When Cs1 I11 Nb6 in P6322, No. 182 is calculated with r2SCAN+rVV10, the density is 5.48 g/cm³, the energy above competing phases is -21 meV/atom and the cohesive energy is 3.91 eV/atom. When Ba1 Cl3 O3 Re1 in P21, No. 4 is calculated with r2SCAN+rVV10, the calculated band gap is 2.77 eV. We ran PBE on Cl8 Mn1 P1 in I-4, No. 82 and found that its largest atomic moment is 3.32 μB, its magnetisation is 0.07 T and its lead of parallel spins over the best other order is 0.0 meV per magnetic atom. We ran r2SCAN+rVV10 on Au1 Rb1 Te1 in Pmma, No. 51 and found that its shear modulus is 10 GPa and its Young's modulus is 24 GPa. When Ag1 Bi1 Fe2 O5 in P4/mmm, No. 123 is calculated with r2SCAN+rVV10, the net magnetic moment is 0.00 μB/atom. We ran r2SCAN on F6 Hf1 Zn1 in Fm-3m, No. 225 and found that its density is 4.59 g/cm³, its energy above competing phases is 14 meV/atom and its cohesive energy is 5.14 eV/atom. When GdTa4C5 in R-3m is calculated with r2SCAN, the density is 13.08 g/cm³, the energy above competing phases is -3 meV/atom, the cohesive energy is 8.02 eV/atom and the states at Fermi level is 0.26 per eV per atom. We ran HSE06 on Cd1 Pb1 Se4 Tl2 in P3m1, No. 156 and found that its calculated band gap is 0.00 eV. When LiMnS2 in C2/m (kelvin: 600) is calculated with PBEsol+DMFT at 600 K, paramagnetic, the gap of the paramagnet by DMFT is 0.5 eV, the paramagnet's largest lasting local moment along one axis by DMFT is 4.0 μB and the largest instantaneous local moment along one axis by DMFT is 4.14 μB. We ran r2SCAN+U on La2 Ni1 O6 Ti1 in R-3, No. 148 and found that its density is 6.59 g/cm³. We ran r2SCAN on BaSr3(O2)4 in Cmmm and found that its volume is 14.7 Å³/atom. When F4 Na1 Ti1 in Cmmm, No. 65 is calculated with r2SCAN, the density is 3.10 g/cm³, the energy above competing phases is 6 meV/atom and the cohesive energy is 5.01 eV/atom. When CoAsS in Pca21 is calculated with r2SCAN, the formation energy is -0.47 eV/atom. When Cs2AuTl in Fm-3m is calculated with PBE, the calculated band gap is 0.00 eV. We ran PBE on F6 Hf1 V1 in Fm-3m, No. 225 and found that its shear modulus is 33 GPa and its Young's modulus is 87 GPa. When PdPtSe2 in Pmmm is calculated with r2SCAN, the shear modulus is 20 GPa and the Young's modulus is 55 GPa. When KNi2P2 in I4/mmm is calculated with r2SCAN+rVV10, the formation energy is -0.56 eV/atom. We ran HSE06 on F6 Mn1 Pd2 in R3, No. 146 and found that its calculated least direct gap is 3.24 eV and its density is 4.67 g/cm³. When Cs2FeTiO4 in Cmc21 is calculated with r2SCAN+U, the largest atomic moment is 3.25 μB, the magnetisation is 0.00 T and the lead of parallel spins over the best other order is -1 meV per magnetic atom. We ran r2SCAN+U on Bi1 K1 O6 Ti2 in P4/mmm, No. 123 and found that its volume is 11.9 Å³/atom. When YOsIrB2 in C2/c is calculated with r2SCAN, the formation energy is -0.72 eV/atom. We ran r2SCAN on Ir1 Si1 Th1 in P63/mmc, No. 194 and found that its volume is 20.8 Å³/atom. When Br4 I2 Mo1 Zr1 in C2/m, No. 12 is calculated with r2SCAN+U, the volume is 35.6 Å³/atom. When Ag1 Cr1 Mn3 Se5 in P3m1, No. 156 is calculated with r2SCAN, the largest atomic moment is 4.21 μB, the magnetisation is 0.00 T and the lead of parallel spins over the best other order is -88 meV per magnetic atom.